Computed values

When Na₅GaO₄ (space group P4₂mc) is calculated with DFT-r2SCAN, the heat of formation is -1.7 eV per atom.